DFT results

formula  case  method  remark  result
SiO2/Si(001)  Si dangling bond (backed by three Si, a centre of the Pb family) near the interface, 0.9 Å into the Si from interface 1, total charge 0, reaction: Si• + H2 → Si-H + H  r2SCAN+rVV10  one path at one site in one model; the released atom ends up bonded, not free; the same calculation in HSE06 missed its lab check  relative energy of the initial state (zero: separated neutral dangling bond and H2 gas molecule) 0.04 eV; ΔETS vs. DB⁰ + H2(g) 0.53 eV
O₂Ge-back-bonded Ge dangling bond near the GeO2/Ge(001) interface of model 2  1.1 Å into the amorphous GeO2 from interface 1, total charge 0, reaction: Ge-H + HF → Ge-F + H2  HSE06  one path at one site in one model; not checked against measurements  initial-state energy relative to the isolated neutral passivated site and gas-phase HF -0.07 eV; transition-state energy relative to the isolated neutral passivated site and gas-phase HF 1.63 eV; energy of the final configuration relative to an isolated uncharged passivated centre and one HF molecule in vacuum 0.34 eV; E(separated products) − E(separated reactants) -0.32 eV